Formula & System & Functional & Remark & Summed infrared intensity of their stretches (before the step, field normal to the surface) [km/mol] \\
\hline
hydroxylated α-Al$_2$O$_3$(0001) (15.3 bridging OH/nm²) & those unreacted O-H bonds that were held in place (16 per cell) around the step O-H* + RuCp2 → O-Ru(C5H5)* + CpH, computational cell 1.4 nm² in area & finite-field PBEsol & not checked against measurements; each bond is taken as a local mode & 96 \\